First-principles data

underdense amorphous InGaZnO4 of density 5.24 g/cm³, O atom (of a hydroxyl; neighbours In at 2.22 Å (which has 5 O), In at 2.25 Å (6 O), In at 2.30 Å (5 O); H at 0.969 Å; 0.97 Å from the defect) at interstitial H (charge +1; as a hydroxyl; nearest metals In at 2.6 Å, In at 2.7 Å, In at 2.7 Å, Zn at 2.7 Å and Zn at 3.6 Å) / r²SCAN (remark: not checked against measurements; a learned potential made the glass; without the cell's charged background, about 0.2 eV higher per unit of positive charge; with the core hole its sign may differ) / initial-state contribution to the O 1s binding energy shift from the average over O atoms in the defect-free film 1.15 eV / initial-state O 1s core-level binding energy shift relative to the same atom in the defect-free structure 1.90 eV